AgBiSe2 [Fd-3m], (100) surface by the study of adsorption in HSE06 (starting from r2SCAN's structures) -> E$_{ads}$(O) from HSE06 2.09 eV, E$_{ads}$(S) from HSE06 0.83 eV, E$_{ads}$(O) − E$_{ads}$(S) (HSE06) 1.26 eV